DFT results

Formula & Symmetry & Functional & Volume per atom [Å3/atom] \\
\hline
K7TbTe2 & R-3m & r2SCAN+rVV10 & 56.7 \\
CsCaCo₄As₄ & P4/mmm, #123 & r2SCAN & 19.5 \\
Mn₂BeSi₃ & P4mm, #99 & r2SCAN & 10.5 \\
PbThBr₆ & R3̄, #148 & r2SCAN+rVV10 & 35.6 \\
V₆ZnP & Pm3̄, #200 & PBE & 13.0 \\
LiMgPdSn-type TiVCrAl & - & r2SCAN+rVV10 & 15.0 \\
Tl2TiS3 & P21/m & r2SCAN+rVV10 & 23.2 \\
Bi₃Ga₂Te₃Cl₉ & P3m1, #156 & r2SCAN+D4 & 33.5 \\
GdPtSi₂ & Cmcm, #63 & r2SCAN & 18.3 \\
Mn₂ScOsO₆ & R3, #146 & r2SCAN+U & 11.4 \\
BaSrCl₄ & Pmn2₁, #31 & r2SCAN+rVV10 & 27.2 \\
Lu₂HfO₄Br₂ & I4/mmm, #139 & PBE & 18.6 \\